Crystal, Space group, Functional, Remark, Bulk modulus K [GPa]
CsFeO8S2, "P-3, no. 147", PET-OMat-S (machine-learned potential), not the ground state, 25
AsCaSY, "R3m, no. 160", HSE06, -, 65
InYZn, P-62m, PET-OMAD-S (machine-learned potential), -, 68
CuMg6Pd2, "P-3m1, no. 164", PBEsol, -, 67
CoFe3Ni12, "P4/mmm, no. 123", PBEsol, -, 228
NbNi3, P63/mmc, HSE06, -, 230
CsKNa2Mg4Bi4, I4mm, PET-MAD-S 1.6+D3(BJ) (machine-learned potential), -, 16
Cu5Mg4Zn, "P4/mmm, no. 123", PBEsol, -, 84
As4GeSiZn2, "I-4, no. 82", MACE-MPA-0+D3(BJ) (machine-learned potential), -, 75
Sc3Ga5N8, I-4m2, PBEsol, -, 166
Be2MgS5Zn2, "R3m, no. 160", PBEsol, -, 78
Al2BaIn2Ir, "Pmc21, no. 26", PET-OMat-S (machine-learned potential), -, 54
FeMnTa2, "P4/mmm, no. 123", PBEsol, -, 251
Ag4Al7, C2/m, EAM (force field), -, 100
GaBP2, Cmmm, PBEsol, -, 106
AgCu2Pt, "I4/mmm, no. 139", MACE-MPA-0 (machine-learned potential), -, 139
GaPt12Ti2Zn, "I4/mmm, no. 139", SevenNet-l3i5 (machine-learned potential), -, 215
AuGa3Y4, "Cm, no. 8", r2SCAN, -, 75
Au4Li3, "Immm, no. 71", PET-MAD-S 1.6 (machine-learned potential), -, 73
CoGaZr2, "P21/m, no. 11", PET-OMat-S (machine-learned potential), doubtful: it relaxed to a cell whose proportions differ from the given one's by over 8%, 119
In2Ga2AlN5, Cm, PET-OMat-S+D3(BJ) (machine-learned potential), -, 156
HgSeTeZn, "P3m1, no. 156", PBEsol, -, 49
Ca2O12SeSn2Te, "C2, no. 5", MACE-MPA-0 (machine-learned potential), -, 97
Ag2AuCuPd5Sn3, "Cm, no. 8", PBEsol, -, 135
CoGaPtSc, "F-43m, no. 216", PET-OMat-S (machine-learned potential), -, 150
Cu3La4Pt, "Pmm2, no. 25", PBEsol, -, 59
Al3As4In3P2, "C222, no. 21", PET-OMAD-S (machine-learned potential), -, 64
Ga2Al3P3Sb2, Imm2, PET-OMat-S (machine-learned potential), -, 62
Cs2CdPb, Cmcm, PBEsol, -, 11
Ag2Al2SSe3, "C2, no. 5", MACE-MPA-0 (machine-learned potential), -, 52
MgHg2STe2, P1, HISS, -, 48
Rb2CdCl2Br2, I4/mmm, PET-OMAD-S (machine-learned potential), -, 19